* Fe2Co3Ni4 [C2/m]: r2SCAN+rVV10 theoretical energy gap 0.00 eV
* MoRh(110) surface [P4/mmm], 7.7 Å thin film: HSE theoretical energy gap 0.00 eV [experimental value: bulk MoRh (phase not stated): band gap 0 eV (a metal, no gap)]
* TiVC [I-42d]: WC theoretical energy gap 0.00 eV
* Ga2AlBAs4 [R3m]: HSE theoretical energy gap 0.77 eV